First-principles data

PBE0-D3(BJ)//ωB97X-D3(BJ) run on gaseous C2H⁺, triplet, cation of: ethynyl radical (remark: the singlet is spin-contaminated, so the true gap is probably about twice this) finished: ΔE(triplet → singlet) excluding zero-point energy = 0.50 eV
r²SCAN-D4//ωB97X-D3(BJ) run on gaseous RhFCl⁻, triplet, anion of: chlorofluororhodium (remark: the singlet is spin-contaminated, so the true gap is probably about twice this) finished: ΔE(triplet → singlet) excluding zero-point energy = 0.52 eV
PBE0-D3(BJ)//ωB97X-D3(BJ) run on gaseous Ti(SH)2, name: bis(sulfanyl)titanium (remark: the singlet is spin-contaminated, so the true gap is probably about twice this) finished: ΔE(triplet → singlet) excluding zero-point energy = 0.39 eV
ωB97M-V//ωB97X-D3(BJ) run on gaseous NbFCl⁻, triplet, anion of: chlorofluoroniobium (remark: the singlet is spin-contaminated, so the true gap is probably about twice this; a ground state's spin is unsure) finished: ΔE(triplet → singlet) excluding zero-point energy = 0.38 eV
B2GP-PLYP-D3(BJ)//ωB97X-D3(BJ) run on gaseous RhCl, name: rhodium monochloride (remark: the singlet is spin-contaminated, so the true gap is probably about twice this) finished: ΔE(triplet → singlet) excluding zero-point energy = 0.33 eV
r²SCAN-D4//ωB97X-D3(BJ) run on gaseous MoOFCl, name: chlorofluorooxomolybdenum (remark: the singlet is spin-contaminated, so the true gap is probably about twice this) finished: ΔE(triplet → singlet) excluding zero-point energy = 0.19 eV
ωB97M-V//ωB97X-D3(BJ) run on gaseous W(NtBu), name: (tert-butylimido)tungsten (remark: the singlet is spin-contaminated, so the true gap is probably about twice this) finished: ΔE(triplet → singlet) excluding zero-point energy = 0.41 eV
B2GP-PLYP-D3(BJ)//ωB97X-D3(BJ) run on gaseous Ti(NH2)(NMe2), name: amido(dimethylamido)titanium (remark: the singlet is spin-contaminated, so the true gap is probably about twice this; a structure keeps a stray imaginary mode) finished: ΔE(triplet → singlet) excluding zero-point energy = 0.39 eV